Calculated properties

Calculations on a substitutional Ni impurity at a lattice site 2.1 Å beneath the (110) surface of Mo with r²SCAN+rVV10 on rescaled rev-vdW-DF2 geometries (remark: the same calculation in rev-vdW-DF2 missed its lab check on pure metals) yield an energy of substituting an atom from ferromagnetic solid nickel for molybdenum, with the removed atom going to solid molybdenum of 0.93 eV and a segregation energy relative to the equivalent site 4.4 Å below the surface (negative if this site is favored) of -0.07 eV.